| Compound | Space group | System | Functional | Remark | Surface formation energy [J/m^2] |
|---|---|---|---|---|---|
| NiAlP | F-43m | (110) surface, film 7.7 angstroms in thickness | DFT (r2SCAN) | - | 1.2 |
| L12 TaRh3 | Pm-3m | (111) surface, 6.7 Å film | PET-MAD-S 1.6 (machine-learned potential) | - | 2.7 |
| Sc2SiTe | R-3m | (10-10) surface, film 4.5 angstroms in thickness | hybrid DFT (HSE06) | doubtful: it includes the strain energy of another functional's geometry | 1.0 |
| VPd2Au | R3m | (11-20) surface, film 6.9 angstroms in thickness | DFT (r2SCAN) | - | 1.6 |
| BaAg4Sb2 | P42/mnm | (100) surface, 12.7 Å film | WC | - | 0.7 |
| Ti3CuAl2 | P2/m | (001) surface, film 13.7 angstroms in thickness | rev-vdW-DF2 | doubtful: it includes the strain energy of another functional's geometry | 1.9 |
| Ba2PdGe | R3m | (11-20) surface, film 6.7 angstroms in thickness | PET-MAD-S 1.6 (machine-learned potential) | - | 0.5 |
| SrCa2Te3 | Immm | (010) surface, film 12.8 angstroms in thickness | SevenNet-0 (machine-learned potential) | - | 0.2 |
| Au3Ge2 | P-1 | (110) surface, film 8.9 angstroms in thickness | DFT-PBEsol | - | 0.7 |
| NbRu4CuAl4 | Amm2 | (010) surface, film 6.3 angstroms in thickness | hybrid DFT (HSE06) | doubtful: it includes the strain energy of another functional's geometry | 2.4 |
| RuIr | P-3m1 | (10-10) surface, 4.7 Å film | r²SCAN+rVV10 | doubtful: it includes the strain energy of another functional's geometry | 3.1 |
| Ti2NbSi6 | C222 | (001) surface, film 6.6 angstroms in thickness | DFT (r2SCAN) | - | 2.1 |
| MoPt5 | P-62m | (10-10) surface, 8.3 Å film | hybrid DFT (HSE06) | doubtful: it includes the strain energy of another functional's geometry | 2.1 |
| V11Pt | Immm | (001) surface, film 18.7 angstroms in thickness | DFT (r2SCAN) | - | 3.1 |
| NaPSe3 | P-1 | (100) surface, film 11.8 angstroms in thickness | DFT (r2SCAN) | - | 0.1 |
| Cd4ZnS5 | Imm2 | (100) surface, film 8.1 angstroms in thickness | Stillinger-Weber (force field) | - | 1.0 |